{"compound": "thermal ALD of Ni on Ni(111) from NiCl2, then Zn(C2H5)2", "system": "doses: 10 Pa for 2 s then 100 Pa for 10 s, with 5 s purges", "method": "a mean-field microkinetic model on r2SCAN+rVV10//rev-vdW-DF2 (worse than guessing on published processes)", "remark": "this model missed its lab check; growth may be false or begin too cold, as the functionals may put it too far downhill; the cycles deposit an excess of the co-reactant's metal, off the film's composition, with solid C favoured; the co-reactant alone keeps depositing its own metal", "net Ni loading per cycle at T = 100 °C [atoms/nm²]": 5.0}